Calculated properties

Q: What does r²SCAN give for Nb2Mn21B6 [Fm-3m, cubic]?
A: The field gradient Vzz (Nb) is 1.47 ×10²¹ V/m², the field gradient's asymmetry (Nb) is 0.10, the quadrupole coupling size (Nb) is 11.4 MHz, the highest NQR line (Nb) is 1.90 MHz, the field gradient Vzz (B) is 0.46 ×10²¹ V/m² and the field gradient's asymmetry (B) is 0.28.

Q: What does r²SCAN give for NaSrAsO4 [Pnma, orthorhombic]?
A: The field gradient Vzz (Na) is -0.99 ×10²¹ V/m², the field gradient's asymmetry (Na) is 0.72, the quadrupole coupling size (Na) is 2.50 MHz, the highest NQR line (Na) is 1.35 MHz, the field gradient Vzz (Sr) is 7.65 ×10²¹ V/m² and the field gradient's asymmetry (Sr) is 0.02.

Task: estimate the r2SCAN+U result for RbK2VF5 [Immm, orthorhombic].
Answer: field gradient Vzz (Rb) 5.22 ×10²¹ V/m², field gradient's asymmetry (Rb) 0.16, quadrupole coupling size (Rb) 16.8 MHz, highest NQR line (Rb) 8.46 MHz, field gradient Vzz (K) -2.17 ×10²¹ V/m² and field gradient's asymmetry (K) 0.21

Q: What does r2SCAN+U give for RbU2O6 [Imma, orthorhombic]?
A: The field gradient Vzz (Rb) is 0.92 ×10²¹ V/m², the field gradient's asymmetry (Rb) is 0.68, the quadrupole coupling size (Rb) is 2.97 MHz and the highest NQR line (Rb) is 1.60 MHz.

Task: estimate the r²SCAN result for Hf3TiAs4 [P3m1, trigonal].
Answer: field gradient Vzz (Ti) -1.97 ×10²¹ V/m², field gradient's asymmetry (Ti) 0.00, quadrupole coupling size (Ti) 11.8 MHz and highest NQR line (Ti) 2.52 MHz

Q: What does r²SCAN give for Pt7InSi2 [I4/mmm]?
A: The field gradient Vzz (In) is 1.75 ×10²¹ V/m², the field gradient's asymmetry (In) is 0.00, the quadrupole coupling size (In) is 32.6 MHz, the highest NQR line (In) is 5.44 MHz, the field gradient Vzz (Si) is 0.41 ×10²¹ V/m² and the field gradient's asymmetry (Si) is 0.00.

Task: estimate the r2SCAN+rVV10 result for Cs3IBr2 [P-3m1, trigonal].
Answer: field gradient Vzz (I) 2.13 ×10²¹ V/m², field gradient's asymmetry (I) 0.00, quadrupole coupling size (I) 35.4 MHz, highest NQR line (I) 10.6 MHz, field gradient Vzz (Br) -0.53 ×10²¹ V/m² and field gradient's asymmetry (Br) 0.00

Task: estimate the r²SCAN result for BaMnPtO6 [P312, trigonal].
Answer: field gradient Vzz (Ba) -8.75 ×10²¹ V/m², field gradient's asymmetry (Ba) 0.00, quadrupole coupling size (Ba) 49.9 MHz, highest NQR line (Ba) 25.0 MHz, field gradient Vzz (Mn) 0.56 ×10²¹ V/m² and field gradient's asymmetry (Mn) 0.00

Task: estimate the r2SCAN+rVV10 result for Y5CoTe2 [Pnma, orthorhombic].
Answer: field gradient Vzz (Co) -2.61 ×10²¹ V/m², field gradient's asymmetry (Co) 0.71, quadrupole coupling size (Co) 26.5 MHz, highest NQR line (Co) 5.37 MHz, field gradient Vzz (Te) -4.87 ×10²¹ V/m² and field gradient's asymmetry (Te) 0.47

Task: estimate the r2SCAN+rVV10 result for RaSe2F10 [C2/c, monoclinic].
Answer: field gradient Vzz (Ra) -9.04 ×10²¹ V/m², field gradient's asymmetry (Ra) 0.92, field gradient Vzz (Se) -19.7 ×10²¹ V/m² and field gradient's asymmetry (Se) 0.10

Q: What does r²SCAN give for Mg2Ni [Fddd]?
A: The field gradient Vzz (Ni) is -5.36 ×10²¹ V/m², the field gradient's asymmetry (Ni) is 0.06, the quadrupole coupling size (Ni) is 21.0 MHz and the highest NQR line (Ni) is 10.5 MHz.

Q: What does r²SCAN give for CuInZrTe2S [Cmcm]?
A: The field gradient Vzz (Te) is 11.9 ×10²¹ V/m², the field gradient's asymmetry (Te) is 0.25, the field gradient Vzz (S) is 3.12 ×10²¹ V/m², the field gradient's asymmetry (S) is 0.38, the quadrupole coupling size (S) is 5.24 MHz and the highest NQR line (S) is 2.68 MHz.

Q: What does r2SCAN+U give for Na3Ce2(CO3)4F [P63/mmc, hexagonal]?
A: The field gradient Vzz (F) is 3.56 ×10²¹ V/m² and the field gradient's asymmetry (F) is 0.00.

Q: What does r2SCAN+rVV10 give for LiUO2(PO4)·4H2O [P4/n, tetragonal]?
A: The field gradient Vzz (Li) is 0.066 ×10²¹ V/m², the field gradient's asymmetry (Li) is 0.00, the quadrupole coupling size (Li) is 0.064 MHz, the highest NQR line (Li) is 0.032 MHz, the field gradient Vzz (U) is 96.5 ×10²¹ V/m² and the field gradient's asymmetry (U) is 0.00.

Task: estimate the r2SCAN+rVV10 result for KTl3Br6 [P21/c].
Answer: field gradient Vzz (K) 1.11 ×10²¹ V/m², field gradient's asymmetry (K) 0.28, quadrupole coupling size (K) 1.62 MHz and highest NQR line (K) 0.822 MHz

Q: What does r²SCAN give for Ti2PdAuAl2 [P-6m2, hexagonal]?
A: The field gradient Vzz (Ti) is -5.97 ×10²¹ V/m², the field gradient's asymmetry (Ti) is 0.00, the quadrupole coupling size (Ti) is 35.7 MHz, the highest NQR line (Ti) is 7.64 MHz, the field gradient Vzz (Pd) is 5.70 ×10²¹ V/m² and the field gradient's asymmetry (Pd) is 0.00.